Simulation summary

PbSiO4 (Pmn21), (100) surface, 6.0 Å film
functional: DFT (LDA)
calculated band gap: 0.4 eV